DFT results

anti-Th3P4-type Yb4As3 was studied in r²SCAN+rVV10, where its calculated E_gap equals 0.00 eV. La2NiSi3 (P6/mmm) was studied in r2SCAN, where its average imaginary part of the interband relative permittivity (800–2500 nm) equals 20.